Calculated properties

Compound; Symmetry; Case; Method; Remark; Result
alpha-Al2O3; R-3c; Hf on Al's site next to Si on Al's site, charge -1, spin 1/2, about C3 symmetry, nucleus: Al with 6 O at 1.85 to 1.98 Å, 4.69 Å from the atom with the most spin, mean of 3 alike; HSE06; this charge is never the stable one; "e²qQ/h of ²⁷Al 2.31 MHz; quadrupolar asymmetry parameter η_Q 0.18; net spin within the atom's Voronoi cell 0.002 electrons; s-projected spin magnetization within the atom's PAW sphere 0.001 electrons; p contribution to the site's PAW-sphere spin magnetisation 0.001 electrons"
wurtzite AlN; P63mc; Zr on Al's site, charge 0, spin 1/2, about Cs symmetry, nucleus: Al with 4 N at 1.85 to 1.90 Å, 3.2 Å from the atom with the most spin, mean of 2 alike; DD-PBE0 on HSE06 geometries; the sign means little, as η is near 1; e²qQ/h of ²⁷Al 2.24 MHz